YCuW2O8 (P-1, #2), Pm_Y, in the growth that favours it most / r²SCAN with HSE06 band edges / ΔH$_f$ (E$_F$ = E$_{VBM}$ + E$_g$/2): 0.17 eV
Mg$_5$SeS$_4$ (I4/mmm, #139), Se vacancy (VSe), under the most favorable growth conditions for the defect / r²SCAN with HSE06 band edges (remark: further charges may be stable) / ΔH$_f$ (E$_F$ = E$_{VBM}$ + E$_g$/2): 0.44 eV
lithium metagermanate (Li$_2$GeO$_3$) (Cmc2$_1$, #36), Li vacancy (VLi), under the most favorable growth conditions for the defect / r²SCAN with HSE06 band edges (remark: further charges may be stable) / ΔH$_f$ (E$_F$ = E$_{VBM}$ + E$_g$/2): 1.45 eV
Al$_2$SbAs (I$\bar{4}$2d, #122), As on the Al site (AsAl), under the most favorable growth conditions for the defect / r²SCAN+rVV10 with HSE06 band edges / ΔH$_f$ (E$_F$ = E$_{VBM}$ + E$_g$/2): 2.30 eV